Computed values

Within r2SCAN meta-GGA, Ni3PtSi2 in P4mm is found to have an electronic density of states at the Fermi level N(E_F) of 0.16 per eV per atom.
Within HSE06 hybrid DFT, La5BiSb4 in Immm is found to have a calculated E_g (with SOC) of 0.00 eV.
Within r2SCAN meta-GGA, Sc4MnRh5 in P4/mmm is found to have a volume scaling exponent of the magnetic moment of 0.30 and a B of 153 GPa.
Within r2SCAN meta-GGA, BaPt2GaSi in P4/nmm is found to have an unscreened Drude plasma energy of 4.36 eV, a lowest unscreened intraband plasma energy over electric-field directions of 2.95 eV, a lowest plasmon energy of 12.54 eV, a −ε_1/ε_2 at 633 nm of 0.37, a solar-weighted absorptance of an optically thick sample of 37 % and a luminous transmittance T_lum for a 10 nm thin film of 33 %.
Within r2SCAN meta-GGA, Ge7Si9 in Pm is found to have an energy spacing of the two uppermost valence bands of 0.01 eV.
Within r2SCAN meta-GGA, Sc5P4O in I4 is found to have a K_0 of 95 GPa.
ErSeI in Pmmn was studied in r²SCAN+rVV10 shifted to the HSE06 gap, where its long-wavelength refractive index equals 2.28, its ion-clamped dielectric constant equals 5.21, its index of refraction at 589 nm equals 2.42, its optical anisotropy Δn in the long-wavelength limit equals 0.099, its Δn(589 nm) equals 0.140 and its Abbe coefficient equals 12.
SrCaSnCl6 in P4_2nm was studied in r²SCAN+rVV10, where its occupation n_5s per Sn atom equals 2.0, its barycentre of the filled part of the Sn 5s band referenced to the valence band edge E_v equals -4.24 eV, its occupation n_5p per Sn atom equals 1.3, its occupation n_3p per Cl atom equals 5.7 and its barycentre of the filled part of the Cl 3p band referenced to the valence band edge E_v equals -2.34 eV.
C12H4Cl3O5S5 in P-1 was studied in r²SCAN+rVV10, where its C–H nearest-neighbor distance equals 1.08 Å, its C–O nearest-neighbor distance equals 1.21 Å, its minimum C–C interatomic distance equals 1.34 Å, its O–S nearest-neighbor distance equals 1.44 Å, its C–Cl nearest-neighbor distance equals 1.69 Å and its C–S nearest-neighbor distance equals 1.71 Å.
Within r2SCAN meta-GGA, Sr3Mg2 in R-3c is found to have a ⟨q_Bader⟩(Sr) of 0.98 e and a ⟨q_Bader⟩(Mg) of -1.48 e.
Within r2SCAN meta-GGA, AgCd2PuO6 in R3 is found to have an atomic volume of 14.0 Å³ per atom.
delta2-MoN was studied in r2SCAN meta-GGA, where its L* (CIELAB colour) equals 76, its a* coordinate in CIELAB color space equals 3, its b* (CIELAB color) equals -2 and its C* (CIELAB color) equals 3.